Calculated properties

Within PET-OMat-S (machine-learned potential), Mn3Ni5 [Cmmm] (+1% uniaxial strain along [010]) is found to have a V/N of 11.8 Å3/atom.
WRhCoCu [F-43m] (on the lattice of NbRhCoCu) was studied in r²SCAN, where its mean distance to the closest neighbouring atom equals 2.584 Å and its mean bond length between the W site and its 8 nearest neighbours equals 2.584 Å.
Within MACE-MPA-0 (machine-learned potential), MgNi2Ga [Pm-3m] is found to have a V/N of 13.2 Å3/atom.
Within HSE12, NbCuCo [P63/mmc] is found to have a V/N of 13.0 Å3/atom.
Within r²SCAN, Al7P4Sb3 [R3] (-1% biaxial strain in the (11-20) plane) is found to have a V/N of 23.6 Å3/atom.
SnIrF6 [R-3] was studied in GGA-PBEsol, where its V/N equals 14.7 Å3/atom.
Within MACE-MPA-0 (machine-learned potential), In6CN2 [C2/m] is found to have a K0 of 72 GPa.
Within rev-vdW-DF2, In2Ga4Te3S3 [Cm] (+4.5% shear strain between [010] and [001]) is found to have a total energy per atom referenced to zero strain of 1.660 meV atom⁻¹ and a shear stress of 0.426 GPa.
LuWN3 [C2/m] was studied in LC-ωPBE, where its calculated band-gap energy equals 6.68 eV.
RbInAsH [P63mc] was studied in GGA-PBEsol (remark: without LO-TO splitting), where its top zone-centre optical mode equals 1488 cm^-1.
Within GGA-PBEsol, K2InBiBr6 [R3] is found to have a Debye temperature from elastic constants of 110.1 K.
Ga6AlN6As [R3m] (at 2 GPa) was studied in r²SCAN, where its V/N equals 12.4 Å3/atom.
Ta2NbGe2 [P4/mbm] was studied in LDA, where its calculated band-gap energy equals 0.00 eV.
Within HSE, Cd3Be5S4Se4 [P3m1] is found to have a calculated direct gap Eg,dir of 1.717 eV.
Within r2SCAN+rVV10, Nb2Sn3SSe9 [P3m1] is found to have a density of 5.852 g cm⁻³, a mean distance to the closest neighbouring atom of 2.651 Å, a cell parameter a of 3.690 Å, a lattice parameter c of 30.91 Å and a mean bond length between the Nb site and its 6 nearest neighbours of 2.641 Å.
Mg4La2AuAg [Amm2] was studied in r²SCAN, where its cell parameter a equals 8.151 Å, its lattice constant b equals 13.88 Å, its lattice parameter c equals 10.57 Å, its density equals 5.665 g cm⁻³, its mean distance to the closest neighbouring atom equals 2.858 Å and its shortest bond length from Ag to its first coordination sphere equals 2.797 Å.